{"formula": "tetragonal ordered RbTlBr₀.₅Cl₂.₅", "sg": "I4mm", "xc": "PBEsol", "calculated density [g/cm³]": 3.998, "average nearest-neighbor distance ⟨d_NN⟩ [Å]": 2.809, "a [Å]": 7.805, "unit-cell edge length c [Å]": 11.41, "average bond length from Rb to its 12 closest atoms [Å]": 3.959}
{"formula": "monoclinic ordered ZnIn₁.₅Ga₀.₅Te₄", "sg": "C2", "xc": "PBEsol", "calculated density [g/cm³]": 5.814, "average nearest-neighbor distance ⟨d_NN⟩ [Å]": 2.680, "a [Å]": 8.541, "lattice parameter b [Å]": 12.24, "unit-cell edge length c [Å]": 8.555, "β (conventional cell) [°]": 90.05}
{"formula": "monoclinic YTaO₄", "sg": "P2₁", "xc": "PBEsol", "calculated density [g/cm³]": 7.889, "average nearest-neighbor distance ⟨d_NN⟩ [Å]": 2.032, "a [Å]": 5.134, "lattice parameter b [Å]": 5.176, "unit-cell edge length c [Å]": 5.337, "β (conventional cell) [°]": 97.64, "measured": "YTaO4 (phase not stated): density = 7.5 g/cm³ (Nb-activated phosphor)"}
{"formula": "orthorhombic SrAl₂S₄", "sg": "Cccm", "xc": "PBE", "calculated density [g/cm³]": 2.658, "average nearest-neighbor distance ⟨d_NN⟩ [Å]": 2.391, "a [Å]": 5.962, "lattice parameter b [Å]": 10.62, "unit-cell edge length c [Å]": 10.65, "average bond length from Al to its 4 closest atoms [Å]": 2.277}
{"formula": "cubic Cu₃Mg₃P₄", "sg": "P4̄3m", "xc": "PBEsol", "calculated density [g/cm³]": 3.680, "average nearest-neighbor distance ⟨d_NN⟩ [Å]": 2.397, "a [Å]": 5.592, "average bond length from Mg to its 8 closest atoms [Å]": 2.682}
{"formula": "VGaO3", "sg": "R-3", "xc": "PBEsol", "calculated density [g/cm³]": 5.705, "average nearest-neighbor distance ⟨d_NN⟩ [Å]": 1.930, "a [Å]": 4.965, "unit-cell edge length c [Å]": 13.80, "average bond length from Ga to its 6 closest atoms [Å]": 2.006}
{"formula": "Ba2SrPbTi4O12", "sg": "Cm", "xc": "PBE", "calculated density [g/cm³]": 6.061, "average nearest-neighbor distance ⟨d_NN⟩ [Å]": 2.042, "a [Å]": 16.84, "lattice parameter b [Å]": 5.714, "unit-cell edge length c [Å]": 5.775, "β (conventional cell) [°]": 110.0}
{"formula": "monoclinic GaAl₅PSb₃As₂", "sg": "Pm", "xc": "PBE", "calculated density [g/cm³]": 3.959, "average nearest-neighbor distance ⟨d_NN⟩ [Å]": 2.526, "a [Å]": 7.283, "lattice parameter b [Å]": 4.202, "unit-cell edge length c [Å]": 10.29, "β (conventional cell) [°]": 90.12}